First-principles data

We ran r²SCAN on HSE06 geometries on a complex of hafnium-site lanthanum and zirconium-site lanthanum in HfZrO4 in Pc (polar orthorhombic phase, Hf and Zr in alternate (001) planes, charge -1, spin 1/2, about C1 symmetry, nucleus: Zr with 7 O at 2.03 to 2.26 Å, 2.26 Å from the atom with the most spin) (remark: this charge is never the stable one; the defect's images may have set the spin's place; the isotropic part is numerically unsure by about 3 MHz; the isotropic part lacks core polarization; in a test radical the isotropic part was over 25% off the all-electron value) and found that its isotropic ⁹¹Zr hyperfine coupling a is 4.15 MHz.